We ran rev-vdW-DF2 on the band of the O-H stretch of hydrogen-bonded OH bonded to Si (one mode per cell) at the reacting site before the step O-HfCl3* + iPrOH → O-HfCl2(OiPr)* + HCl (earlier: HfCl4 binds at O-H and loses Cl as HCl) on α-cristobalite SiO<sub>2</sub>(101) surface with 4.9 single silanol groups per nm² (computational cell 1.6 nm² in area) and found that its mean bond length ⟨r⟩ of the stretching bonds is 0.981 Å.